DFT results

Crystal & Case & Method & Wiberg bond index of the Si–Br bond to the leaving group & Partial charge on the central Si from IAO population analysis [e] & IAO charge on the leaving Br [e] \\
\hline
the second transition state in the aqueous cleavage of the Si-Br bond of Si(SiH3)3-Br (a cluster model of silicon after a halogen's etch) by H3PO4 & 3 further explicit waters, etchant at 1 mol/L, associative path; at this point: Si-Br breaks and H transfer & ωB97M-V/SMD//B3LYP-D4 & 0.20 & 0.35 & -0.68 \\